Computed values

## clean Ge(100)-p(2×2) surface with asymmetric dimers, O atom (bonded to C and Si, and to Ge of the surface) of intact adsorbed SiMe3(OMe), 0.78 nm⁻² coverage
HSE06 ΔSCF on r2SCAN+rVV10 geometries results
remark: not checked against measurements
core-level O 1s binding-energy shift (relative to O bonded to C and Si in gaseous SiMe3(OMe)): 0.33 eV

## α-tin monoxide, Y$_\text{Sn}$-Y$_\text{Sn}$, charge 0, atom: O with 2 Y at 2.10 to 2.17 Å, 1 Sn at 2.31 Å and 1 O at 2.70 Å, part of the defect
HSE06 ΔSCF on r2SCAN geometries results
remark: such values missed their lab check
ΔE$_{B}$(O 1s) relative to the perfect crystal: -0.74 eV